Formula  Space group  Functional  Maximum longitudinal piezoelectric stress coefficient [C m⁻²]  d33,max [pC/N]  Highest longitudinal piezoelectric g constant [mV m/N]  max. piezoelectric shear coefficient d_shear [pC/N]  Hydrostatic piezoelectric charge coefficient [pC/N]  max. k_t² [%]
LaPtSb  F-43m  r2SCAN meta-GGA  0.25  7.2  38.0  12.5  0.0  0.3